Computed values

formula; symmetry; case; functional; remark; surface energy [J/m²]
Sc₂As; P4/nmm, no. 129; (101) slab, 13.9 Å film; OFR2; doubtful: it includes the strain energy of another functional's geometry; 1.7